DFT-PBEsol gives AlInN2 (110) (I-42d) (slab thickness = 8.4 Å) (remark: doubtful: it includes the strain energy of another functional's geometry) a surface energy of 1.90 J m-2.
rSCAN predicts that Cu2SeBr (11-20) (R3m) (slab thickness = 5.8 Å) has a work function of 5.87 eV.
DFT-r2SCAN predicts that ZnMgO2 (P-4m2) has a mean atomic volume of 11.8 Å³ per atom.
DFT-PBE gives an atomically thin sheet of MoWTe2S2 a mean nearest-neighbor separation of 2.517 Å, a z_max − z_min of the atomic positions of 3.917 Å, an a-axis lattice constant of 3.367 Å, a unit cell dimension b of 5.758 Å, a Te–neighbour distance averaged over the 3 closest atoms of 2.751 Å and a S–neighbour distance averaged over the 3 closest atoms of 2.414 Å.
DFT-PBEsol predicts that a neutral silicon-on-germanium antisite in Ti2Zr2Si3Ge (P1) (32 atoms per supercell) has an average outward breathing displacement of the defect's nearest neighbours of -0.026 Å and a maximum host-atom displacement Δr_max of 0.049 Å.
DFT (LDA) predicts that MgInAl2Si2 (Pmn21) has an a-axis lattice constant of 3.972 Å, a unit cell dimension b of 7.297 Å and a lattice parameter c of 7.561 Å.
LAK gives PdSn3Cd4Li8 (Pm-3m) (remark: doubtful: it includes the strain energy of another functional's geometry) a ΔEf of -0.26 eV/atom.
HSEsol predicts that Cd2SeTe (11-20) (P3m1) (slab thickness = 6.8 Å) has a CBM depth below vacuum of 3.80 eV.